First-principles data

K4Mg2OsTaO6F6 (No. 129) by r2SCAN+rVV10 -> formation energy -2.9 eV/atom